Computed values

| formula | space group | case | theory | mean radial displacement of the defect's first coordination shell (positive outward) [Å] | max. displacement of host atoms [Å] |
|---|---|---|---|---|---|
| W3MoSe8 | No. 187 | neutral Se vacancy defect (Vac_Se) (site 3 of 4), 36 atoms/cell | PBE+D3(BJ) | -0.079 | 0.089 |
| W4S5Se3 | No. 6 | neutral S vacancy defect (Vac_S) (site 2 of 5), 24 atoms/cell | PBE+D3(BJ) | -0.041 | 0.047 |
| Ge3N4 | P31c | neutral N vacancy (site 3 of 4), 28-atom cell | DFT (PBE) | -0.084 | 0.088 |
| sylvanite AuAgTe4 | - | neutral Te vacancy defect (Vac_Te) (4-fold site), 24 atoms/cell | DFT (PBEsol) | 0.089 | 0.313 |
| Cd2Zn3S4Se | No. 8 | neutral Zn antisite on the Cd site (Zn_Cd) (site 2 of 2), 30 atoms/cell | DFT (PBE) | -0.160 | 0.211 |
| MgZn3O4 | No. 156 | neutral Mg vacancy defect (Vac_Mg), 32 atoms/cell | DFT-LDA | 0.179 | 0.212 |
| R8 Ge | - | neutral Ge vacancy (Vac_Ge) (site 1 of 2), biaxially strained by +1% in the (0001) plane, cell of 32 atoms | DFT (PBE) | 0.004 | 0.707 |
| CoRuAl2 | No. 225 | neutral Ru vacancy defect (Vac_Ru), 32 atoms/cell | DFT (PBE) | -0.045 | 0.045 |
| Zn5S3Se2 | No. 8 | neutral Zn vacancy defect (Vac_Zn) (site 5 of 5), 30 atoms/cell | DFT (PBE) | 0.023 | 0.109 |
| 1T-NiTe2 | No. 164 | neutral Ni antisite on the Te site (Ni_Te), 27 atoms/cell | rev-vdW-DF2 | -0.145 | 0.373 |
| InGaAl2P4 | No. 156 | neutral In antisite on the P site (In_P) (next to 3 Ga and 1 In), 32 atoms/cell | DFT (PBEsol) | 0.185 | 0.248 |
| Hf3ZrO8 | I-42m | neutral Hf vacancy (site 1 of 2), 24-atom cell | DFT (PBE) | 0.129 | 0.184 |
| Hf7ZrC8 | No. 123 | neutral C vacancy defect (Vac_C) (site 2 of 4), 32 atoms/cell | DFT (PBE) | 0.071 | 0.073 |
| AgCuAl | No. 156 | neutral Al vacancy defect (Vac_Al), 27 atoms/cell | DFT (PBEsol) | -0.032 | 0.082 |
| Pd3AuSn2 | No. 164 | neutral Au vacancy defect (Vac_Au), 36 atoms/cell | DFT (PBEsol) | -0.026 | 0.270 |
| spinel ZnGa2O4 | No. 227 | neutral Ga vacancy defect (Vac_Ga), 28 atoms/cell | DFT (r2SCAN) | 0.180 | 0.204 |